First-principles data

HSE06 run on YScO3 (space group P63cm, hexagonal) finished: theoretical band-gap energy = 4.9 eV [measured: YScO3 (amorphous): band gap = 6.0 eV (film)]
r2SCAN run on Nb3Fe3Al2 (space group R-3m, rhombohedral) finished: bulk modulus B0 = 161 GPa
r2SCAN run on HfTa3Si2 (space group Fmm2), (110) surface finished: γ_surf = 2.5 J m-2
HSE06 run on SrCa3Mn8O16 (space group Pm) finished: theoretical band-gap energy = 3.2 eV
r²SCAN+rVV10 run on RhZnSb (space group F-43m, cubic) finished: formation energy from the elements = -0.3 eV atom⁻¹
r2SCAN run on Ta5VS4 (space group Aem2, orthorhombic) finished: mass per unit volume = 10.14 g cm⁻³, cohesive energy per atom = 6.48 eV atom⁻¹
HSE06 run on alpha-cristobalite GeO2 (space group P41212, tetragonal) finished: magnetization M = 0.0 μB per atom
PBEsol run on Ni24OsSi7 (space group Pm-3m) finished: bulk modulus B0 = 245 GPa
r2SCAN run on Zr9C6As4 (space group R-3m) finished: formation energy from the elements = -1.0 eV atom⁻¹
r²SCAN+rVV10 run on In5Al3Te12 (space group P1) finished: shear modulus of elasticity = 15 GPa, modulus of elasticity in tension = 38 GPa
r2SCAN run on MgZrN2 (space group R-3m), (10-14) surface finished: γ_surf = 1.3 J m-2
r2SCAN run on AgBe2AlS4 (space group I-4, tetragonal) finished: mass per unit volume = 3.34 g cm⁻³, signed distance to the hull of all other phases (positive above) = 63 meV atom⁻¹, cohesive energy per atom = 4.24 eV atom⁻¹